Calculated properties

| Compound | System | Functional | Remark | Free-surface segregation energy from a substitutional site in bulk Ir (negative if bound) (solute on the Ir fracture surface) [eV] |
|---|---|---|---|---|
| interfacial Mn at coincident Ir(111)/w-AlN(000-1) (N-terminated) | interfacial solute density of one atom per 0.77 nm², 4:3 surface cells in coincidence at 30°, AlN side strained by 1% and 1% | r²SCAN | not checked against measurements; an idealized interface, with no sites tried inside the AlN; the fracture surfaces are metastable | -0.72 |